Computed values

Crystal & Symmetry & Method & Remark & Bulk over shear modulus & Longitudinal sound speed [km/s] & Transverse sound speed [km/s] & Mean sound speed [km/s] & Debye temperature [K] & Minimum lattice thermal conductivity [W/(m K)] \\
\hline
Ca3Au2Zn2P4 & P-3m1, #164 & DFT (r2SCAN) & metallic, and in good metals electrons carry most of the heat & 1.88 & 4.76 & 2.66 & 2.96 & 324 & 0.76 \\
ScWFe4 & F-43m, #216 & DFT (r2SCAN) & metallic, and in good metals electrons carry most of the heat & 1.80 & 5.54 & 3.13 & 3.48 & 435 & 1.2 \\
Nb4SiSe8 & R3m, #160 & DFT (r2SCAN) & - & 1.74 & 4.55 & 2.60 & 2.89 & 307 & 0.69 \\
ScMgZnSn & Pmmm, #47 & DFT (r2SCAN) & metallic, and in good metals electrons carry most of the heat & 1.37 & 5.07 & 3.09 & 3.41 & 375 & 0.85 \\